When Mo-for-Ti substitution at the (131) twin boundary of C54-TiSi<sub>2</sub> (1.37 solute atoms per nm², with a the shortest axis and c the longest) is calculated with DFT (PBEsol) (remark: not checked against measurements; the solute's site lies off the boundary plane), the E<sub>seg</sub> at the most stable site vs. the same site type in bulk TiSi<sub>2</sub> (negative if bound) is 0.09 eV.